Computed values

Calculations on C16H14O6Zn [P21] with HSE06 yield a calculated energy band gap of 3.50 eV.
Calculations on Cs2AgMgF6 [P4/mmm] with HSE06 yield a calculated energy band gap of 1.90 eV.
With r²SCAN, we obtain for PtSiS [P213] a calculated energy band gap of 1.58 eV.
Calculations on Mg2MnF6 [P-31m] with HSE06 yield a calculated energy band gap of 6.19 eV.